{"compound": "sodium palladium oxide Na₂Pd₃O₄", "space_group": "Immm", "system": "+2% uniaxial strain along [001], other dimensions held", "method": "HSE06", "calculated band gap E_g [eV]": 1.89}
{"compound": "calcium manganese arsenide CaMn₂As₂", "space_group": "P3̄m1", "system": "+2% biaxial strain in the (0001) plane", "method": "HSE06", "remark": "not the ground state; doubtful", "calculated band gap E_g [eV]": 0.29}
{"compound": "ZrHf2SSe5", "space_group": "P3m1", "system": "at 1 GPa", "method": "DSH", "calculated minimum direct band gap [eV]": 1.799}
{"compound": "intermetallic TiIr₂Au", "space_group": "P4/mmm", "method": "optB88-vdW", "remark": "doubtful: it includes the strain energy of another functional's geometry", "heat of formation [eV per atom]": -0.46}